{"compound": "Cl-covered Si(001)-2×1", "system": "band of the Si-Cl stretch of Cl bonded to Si (one mode per cell) at the reacting site before the step H(g) + Cl* → HCl(g) (at a surface Si atom), 2.4 nm² cell", "method": "rev-vdW-DF2", "harm. freq. [cm⁻¹]": 528}